With PET-MAD-S 1.6+D3(BJ) (machine-learned potential), we obtain for In₂SeS (P3̄m1, No. 164) a volume of 28 Å³/atom.
Calculations on a two-dimensional (2D) nanosheet of HfTiSe₆ with GGA-PBE (remark: doubtful: it includes the strain energy of another functional's geometry) yield a formation energy of -0.9 eV/atom.